Crystal	Space group	Case	Functional	Remark	Result
W	Im-3m	randomly placed interstitial O atoms, 12.0 per 100 lattice sites	PBEsol	not fully relaxed	root-mean-square displacement of the atoms from their lattice sites 0.18 Å; largest principal strain against the perfect crystal at equal volume (in any cell, uncertain by up to 2 points) 1.1 %; mean number of W neighbors of an interstitial 4.3
Cu$_2$O(100) with 5.6 bridging OH/nm² (model of native copper oxide)	-	reaction O-H* + Ru(tmm)(CO)3 → O-Ru(CO)3(tmm·H)* (Ru(tmm)(CO)3 = tricarbonyl(trimethylenemethane)ruthenium) at a full inhibitor layer of acetylacetone (enol) (bound by Hacac + OH* → C5H7O2* + H2O; 2.8 per nm²), less one molecule per cell,, simulation cell cross-section 1.43 nm²	HSE06-D3(BJ)//r2SCAN+rVV10	not checked against measurements	transition-state energy (relative to the separated reactants) 0.77 eV; activation barrier (from the adsorbed state) 1.48 eV; shift of the transition-state energy by the inhibitor (inhibited less uninhibited surface, each at its best site) 0.46 eV; reaction energy (from the separated reactants to the adsorbed products) 0.30 eV
CH$_3$C on Ru(0001)	-	-	rev-vdW-DF2	-	net Bader charge on the adsorbate -0.41 e; work function change on adsorption (one adsorbate per 1.02 nm²) -0.35 eV; highest harmonic wavenumber of the adsorbate 2980 cm-1
TiO$_2$/ZrO$_2$ superlattice (anatase structure, (001) orientation)	-	1 and 1 cation planes in turn, stress-free, space group C2, the ideal anatase cell's axes a ≤ b	LDA	not checked against measurements; the cell is polar, so this may be a frozen ferroelectric's response	ionic polarization from formal charges 9.4 μC/cm²
wurtzite gallium nitride	P6$_3$mc	Ga-on-N antisite (GaN), charge +1, spin 3/2, about C3v symmetry, nucleus: Ga with 3 N at 1.92 Å and 1 Ga at 2.34 Å, 2.34 Å from the atom with the most spin	HSE06	-	quadrupole coupling eQVzz/h of ⁶⁹Ga 38.3 MHz; field-gradient asymmetry η 0.00; net spin on the atom (in its Voronoi cell) 0.185 electrons; net s spin on the atom (in its PAW sphere) 0.011 electrons; net p spin on the atom (in its PAW sphere) 0.095 electrons; net d spin on the atom (in its PAW sphere) 0.029 electrons
zinc blende Ge$_{0.5}$Si$_{0.5}$	-	Cr at the Si position (CrSi), ordered supercell, q = 0, 2 unpaired spins, defect density 1e20 cm⁻³	PBEsol (partly with r2SCAN force constants) + T-matrix and Boltzmann transport	the same calculation in r2SCAN missed its lab check; leaves out scattering by the defect's spin or reorientation; from a small supercell, whose images affect the defect strongly; the real, disordered material conducts heat much less well	lattice thermal conductivity at 200 K 63.6 W/(m K); lattice thermal conductivity at 400 K 36.1 W/(m K); lattice thermal conductivity at 600 K 26.3 W/(m K)
non-crystalline In–Ga–Zn oxide with [In]:[Ga]:[Zn] = 10:1:1	-	O atom (bonded to 2 In and 1 Ga at 1.85 to 2.18 Å), undefected host, quenched structure no. 2	LAK on r2SCAN geometries	such values missed their lab check; a learned potential made the glass	quadrupole coupling C_Q of ¹⁷O 2.44 MHz
non-crystalline In–Ga–Zn oxide with [In]:[Ga]:[Zn] = 1:1:4	-	Zn atom (neighbours O at 1.96, 1.97, 1.99 and 2.06 Å; nearest metal Zn at 3.03 Å; 4.07 Å from the defect) at an O vacancy (charge +1; the missing O was bonded to 1 In, 1 Ga and 1 Zn; nearest metals In at 1.9 Å, Zn at 2.2 Å, Ga at 2.8 Å, Zn at 3.1 Å and Zn at 3.3 Å)	HSE06 on r2SCAN geometries	not checked against measurements; a learned potential made the glass; it may ionize in a larger cell; the isotropic part lacks core polarization; this form is never the stable one in HSE06	isotropic ⁶⁷Zn hyperfine coupling 20.4 MHz; principal ⁶⁷Zn hyperfine value (smallest in size) 19.9 MHz; principal ⁶⁷Zn hyperfine value (middle in size) 20.0 MHz; principal ⁶⁷Zn hyperfine value (largest in size) 21.2 MHz
bare silicon (001) surface with a 2×1 reconstruction	-	band of the bend of GeH bonded to three Si (2 modes per cell) at the reacting site after the step SiH3CH3(g) → SiH2CH3* + H* (at neighbouring atoms of two dimers in one row (bare Ge and bare Ge)), supercell cross-section 2.4 nm²	PBEsol	not checked against measurements; the product may have lower forms	infrared intensity (per cell, field normal to the surface) 0.0 km/mol
the aqueous cleavage of the Si-O bond of Si(NH2)(OH)2-OSiH3 (a cluster model of silicon oxynitride) by OH⁻	-	3 further explicit waters, etchant at 1 mol/L, associative path	ωB97M-V/SMD//B3LYP-D4	this method missed its lab check; the change with temperature is unreliable	Gibbs energy barrier at 80 °C (largest rise from the reactants or any minimum reached first) 49.1 kJ/mol; log10 of the Eyring rate per bond in s⁻¹ (80 °C, 1 mol/L of etchant) 5.6
bare, unpassivated (10$\bar{1}$0) AlN	-	C atom (bonded to 3 H and Si; one of 3 alike) of intact adsorbed SiMe3(NMe2), adsorbate coverage of 1.08 per nm²	HSE06 ΔSCF on r2SCAN+rVV10 geometries	its lab check passed, but had no case like this; at best metastable, as a reacted form is lower	core-level C 1s binding energy (from the vacuum level of the adsorbate-free surface, calibrated to one measured line) 289.19 eV
an intermediate of the gas-phase ligand exchange Ga(CH3)3 + Al(C2H5)3 → Ga(C2H5)(CH3)2 + Al(C2H5)2(CH3)	-	singlet, with both the old and the new bonds	ωB97X-D3(BJ)	-	entropy at 298 K and 1 bar relative to the separated reactants -207.7 J/(mol K); Ga-Al distance (additional bond between the two reactants) 2.53 Å; Ga-Al Mayer bond order (additional bond between the two reactants) 0.23; total Hirshfeld charge on the first reactant's atoms 0.02 e
isolated neutral H–Pt diatomic system	-	lowest electronic state found, relative to the separated-atom limit	scalar-relativistic LDA	not checked against measurements	interaction energy (0.07 Å apart) 8431.7 eV; interaction energy (0.1 Å apart) 4795.9 eV; interaction energy (0.125 Å apart) 3275.8 eV; interaction energy (0.15 Å apart) 2337.9 eV; interaction energy (0.2 Å apart) 1295.7 eV; interaction energy (0.25 Å apart) 789.3 eV
gaseous BOI⁺	-	doublet, cation of: iodooxoboron	ωB97X-D3(BJ)	-	zero-point energy 0.177 eV
dissociative electron ionisation of an isolated FeI molecule (products: Fe, I⁺, 2 e⁻)	-	-	CCSD(T)//ωB97X-D3(BJ)	not checked against measurements; includes a large, rough spin-orbit shift; a ground state's spin is unsure	thermochemical threshold energy at 0 K 12.35 eV
Al adatom on free-standing graphene with a tetravacancy (one C and its three nearest neighbours removed)	-	-	rev-vdW-DF2 on r2SCAN+rVV10 geometries	the same calculation in r2SCAN+rVV10 missed its lab check	binding energy (at its deepest site, against the free atom, positive if bound) 1.77 eV; energy relative to the free atom (at the transition state for passing through) -1.81 eV; energy relative to an adatom on the pristine sheet (at its deepest site) -0.63 eV; energy relative to an adatom on the pristine sheet (at the transition state for passing through) -0.66 eV
amorphous Si$_2$N$_2$O (1.7 NH$_2$/nm², 3.4 OH/nm², 3.4 NH/nm²)	-	reaction N-H* + B2H6 → N-B2H5* + H2, simulation cell cross-section 1.18 nm²	rev-vdW-DF2//r2SCAN+rVV10	not checked against measurements; its edge-sharing tetrahedra may be unusually reactive; one patch of a glass that a learned potential made; other bonds change too; the slab has a lower form	reaction energy (from the separated reactants to the adsorbed products) -0.76 eV; reaction energy (from the separated reactants to the separated products) -0.69 eV; desorption energy of the gaseous product 0.06 eV
free-standing HfO$_2$ slab (parent phase: monoclinic P21/c, orientation: (100), cation layers: 8)	-	clean surface	r2SCAN+rVV10	not checked against measurements; the k-mesh can miss a band edge	ionisation energy (mean of both faces) 7.56 eV; electron affinity (mean of both faces) 3.37 eV; calculated band gap (counting any surface states) 4.19 eV
germanium	Fd$\bar{3}$m	uniaxial tension along [111] superimposed on a constant hydrostatic tensile stress of 2 GPa, other stress components relaxed, stress and strain relative to the hydrostatic state	r²SCAN	-	transverse strain (perpendicular to the load and to [1-10], at 15% tensile strain) -0.8 %; transverse strain (perpendicular to the load and to [1-10], at 16% tensile strain) -0.8 %; transverse strain (perpendicular to the load and to [1-10], at 17.5% tensile strain) -0.8 %; transverse strain (perpendicular to the load and to [1-10], at 20% tensile strain) -0.7 %
gaseous Ni(SiH3)Cp	-	-	PBE0-D3(BJ)//ωB97X-D3(BJ)	the singlet is spin-contaminated, so the true gap may be twice this	energy of the singlet relative to the triplet 35.3 kJ/mol
rutile TiO2	-	(100) film strained 50% of the way to the lattice of MoO2, space group C2, the ideal rutile cell's axes, single domain at 0 K and fixed strain	PBEsol	the same calculation in r2SCAN+rVV10 missed its lab check; its symmetry isn't settled; undoped rutile TiO2 comes out much too soft	mean static permittivity 219; static permittivity normal to the film 149; static permittivity along a 149; static permittivity along b 213; static permittivity along c 294
alpha-alumina	R$\bar{3}$c	P at the Al position (PAl), charge -4, atom: P with 2 O at 1.81 to 2.05 Å and 2 Al at 2.23 to 2.27 Å, part of the defect	r²SCAN	-	Bader charge of P (ground state) -0.67 e
iridium	Fm$\bar{3}$m	B–vacancy complex, equilibrated vacancies, P_B$_2$H$_6$ = P_H$_2$ = 1 bar, provided no compound phase forms	r²SCAN	not checked against measurements; beyond the dilute limit, so only a formal value	log10 of the solubility in B atoms per host atom (800 °C) -0.3
ionizing electron–RuH(CO)$_2$ collision producing RuH(CO) + CO⁺ + 2e in the gas phase	-	-	B2GP-PLYP-D3(BJ)//ωB97X-D3(BJ)	not checked against measurements	thermochemical threshold energy at 0 K 15.74 eV
non-crystalline InGaZnO$_4$ formed by cooling at 3 kelvin per picosecond	-	In atom (with a share of the trapped electrons; neighbours O at 2.17, 2.18, 2.32, 2.37 and 2.44 Å; nearest metal Zn at 2.65 Å; 1.87 Å from the defect) at an O vacancy (charge 0; the missing O was bonded to 2 In, 1 Ga and 1 Zn; nearest metals Zn at 1.5 Å, In at 1.9 Å, Ga at 2.1 Å, In at 3.0 Å and Ga at 3.6 Å)	r²SCAN	not checked against measurements; a learned potential made the glass; includes a lasting rearrangement of the glass; with the core hole its sign may differ	initial-state In 1s binding-energy shift (relative to its element's mean in the defect-free film) -0.18 eV; initial-state In 1s binding-energy shift (relative to the same atom without the defect) -0.13 eV
gas-phase reaction Al(Me-amd)I2 → AlI2 + Me-amd	-	Me-amd: N,N'-dimethylacetamidinate	ωB97M-V//PBE0-D3(BJ)	not checked against measurements	reaction enthalpy at 298 K 503.1 kJ/mol
conversion of one RhF$_6$(g) with 3 HCOOH(g) to Rh(s), releasing 3 CO$_2$(g) and 6 HF(g)	-	-	ωB97M(2) with measured sublimation enthalpies	the same calculation in ωB97M-V missed its lab check	reaction enthalpy at 298 K -10.19 eV
amorphous In2O3	-	O atom (bonded to 3 In at 2.06 to 2.11 Å), defect-free, quenched sample 4	r²SCAN	such values missed their lab check; a learned potential made the glass	quadrupole coupling C_Q of ¹⁷O 6.11 MHz; field-gradient asymmetry η 0.30
isolated neutral Al–Cr diatomic system	-	lowest electronic state found, relative to the separated-atom limit	scalar-relativistic Hartree-Fock	not checked against measurements	interaction energy (0.15 Å apart) 10740.0 eV; interaction energy (0.2 Å apart) 6132.9 eV; interaction energy (0.25 Å apart) 3883.9 eV; interaction energy (0.3 Å apart) 2648.0 eV; interaction energy (0.35 Å apart) 1798.0 eV; interaction energy (0.4 Å apart) 1251.0 eV
doubly H-occupied O vacancy in amorphous indium gallium zinc oxide (In:Ga:Zn = 2:1:2)	-	mean across sites	HISS + transition-state theory with r2SCAN prefactors	a learned potential made the glass; not checked against measurements; a larger cell would probably lower r2SCAN's barrier at some sites	log10 of the lowest-barrier hop's rate per second (charge 0, from two H on metals to one H on metal and a hydroxyl, at 100 °C) -4.9; log10 of the lowest-barrier hop's rate per second (charge 0, from two H on metals to one H on metal and a hydroxyl, at 250 °C) 0.3; log10 of the lowest-barrier hop's rate per second (charge 0, from two H on metals to one H on metal and a hydroxyl, at 400 °C) 3.2
Al(N(CH$_3$)$_2$)I(ad) dissociation to AlI(ad) + N(CH$_3$)$_2$(ad) over Al$_3$Ti(110) with Al termination	-	-	optB88-vdW//rev-vdW-DF2	the same calculation in rev-vdW-DF2 missed its lab check	activation barrier from the adsorbed reactant 0.99 eV
gaseous WS	-	name: tungsten monosulfide	ωB97M-V without VV10//ωB97X-D3(BJ)	not checked against measurements; a ground state's spin is unsure	mean static electronic polarizability 13.8 Å³